Computed values

At the level of a mean-field microkinetic model on optB88-vdW//rev-vdW-DF2 (worse than guessing on published processes), thermal ALD of iridium from (ethylcyclopentadienyl)(1,3-cyclohexadiene)iridium(I) and O$_{3}$ on Ir(100) (doses: 10 Pa for 2 s then 100 Pa for 10 s, with 5 s purges, chd: 1,3-cyclohexadiene) (remark: this model missed its lab check; the model has no sink for the precursor's carbon, so any that stays limits growth; self-limited growth) shows a net growth per cycle (GPC) of Ir at 200 °C of 2.7 atoms/nm² and a net growth per cycle (GPC) of Ir at 300 °C of 2.7 atoms/nm².